Calculated properties

We ran HSE06 on a L21 ThAu₂In(110) slab (5.0 Å slab) and found that its calculated band gap is 0.0 eV.